Calculated properties

Compound	Case	Theory	Remark	Result
TiCl4 on a-Al2O3 with 7.2 F per nm²	coverage 0.90 per nm², intact	r2SCAN+rVV10	partly dissociated, with a bond stretched by over 18%; one small patch, and a learned potential made the glass; the surface is metastable, as it has a lower form; a bond of the surface opens	shortest Cl(adsorbate)-Al(surface) bond length 2.30 Å; shortest Ti(adsorbate)-O(surface) bond length 1.73 Å; largest Ti-Cl bond length change upon adsorption 0.492 Å
N_O in a-InGaZnO4 (cooling rate 270 K/ps)	at an O site originally bonded to Ga at 1.84 Å, Zn at 1.98 Å, Zn at 2.15 Å, In at 2.20 Å, Fermi level at the conduction band minimum, against ½N2 and ½O2	DD-PBE0	a learned potential made the glass; not checked against measurements, and a related check on crystals missed; a single hole may be bound too weakly; one site in one model	E_form, charge state 0 4.76 eV
amorphous WO3 with 4.1 OH per nm² (a model of tungsten's native oxide) versus methylated amorphous SiO2 (a model of SiOCH), with 2.8 Si-CH3 and 1.4 OH per nm²	initial uptake of bis(ethylcyclopentadienyl)ruthenium after the inhibitor butylphosphonic acid (100 Pa; a full layer wherever it stays), precursor at 10 Pa	transition-state theory on HSE06-D3(BJ)//r2SCAN+rVV10 (no better than guessing on published processes)	r2SCAN+rVV10 missed its lab check on sticking probabilities; first steps on ideal surfaces, not a film's selectivity; one patch of a glass that a learned potential made; the slab may have a lower form; this approach missed its lab check on selectivity; uptake on oxidised W is rough	log₁₀ of the uptake-rate ratio of oxidized W to SiOCH at 150 °C 7.7; log₁₀ of the uptake-rate ratio of oxidized W to SiOCH at 250 °C 6.1; log₁₀ of the uptake-rate ratio of oxidized W to SiOCH at 350 °C 5.1
diffusion of the Ti self-interstitial along the (101) twin boundary in C54 TiSi2	with a the shortest axis and c the longest	DFT-r2SCAN	not checked against measurements; a path might leave an antisite behind; may depend on the cell's width	migration energy along [010] 1.21 eV; migration barrier along the easiest direction, referenced to bulk -0.11 eV; migration barrier in the easiest direction minus the bulk's, plus the segregation energy -0.07 eV
non-crystalline TiO2 with 4.1 surface OH groups per square nanometer	reaction O-H* + Hf(NMe2)4 → O-Hf(NMe2)3* + HNMe2 (Hf(NMe2)4 = tetrakis(dimethylamido)hafnium) at a full inhibitor layer of pyridine (bound by pyridine + H* → C5H6N*; 1.4 per nm²), less one molecule per cell,, 1.46 nm² cell	optB88-vdW//r2SCAN+rVV10	not checked against measurements; from a constrained structure, not a true saddle; one patch of a glass that a learned potential made	apparent barrier (transition state vs. separated reactants) -2.24 eV; activation energy Ea referenced to the adsorbed state 0.02 eV; transition-state destabilization by the inhibitor (positive if raised), inhibited minus uninhibited surface at their respective best sites -0.07 eV
tetragonal polymorph of HfO2 (P42/nmc) with titanium replacing 6.25% of the host cations	clamped to the polar phase's (001) plane at -1% biaxial strain, in its own lowest orientation, one quasi-random Hf30Ti2O64 cell	r2SCAN+rVV10	the tetragonal cell is distorted, and is tetragonal only on average	mass density ρ 10.282 g/cc; effective phonon frequency of the polar modes 274 cm^-1
F-adatom-covered TiSi(210) (Si-terminated, axes b < c < a)	0.97 nm² cell	optB88-vdW//rev-vdW-DF2	not checked against measurements; the surface itself rearranges; lies above a mixture of thinner and denser layers in rev-vdW-DF2	E_form per adsorbate (mean, 14.4 nm⁻², F2(g) reference) -3.79 eV
reaction RuCp2* → Ru(Cp)* + (Cp)* on Ru/Si-terminated CsCl-type RuSi(110)	-	r2SCAN+rVV10//rev-vdW-DF2	this method puts whole depositions too far uphill	reaction energy for separately adsorbed reactants and products -0.93 eV